Simulation summary

PBEsol gives C substituting for Si at the Σ5 (210)[001] symmetric tilt grain boundary in fluorite NiSi2 (one solute atom per 1.30 nm²) (remark: not checked against measurements; the solute relaxes over 1 Å off that site) a segregation energy from its most stable form, off the lattice sites beside an empty Si site, in bulk NiSi2 (negative if bound) (most stable site) of -2.18 eV.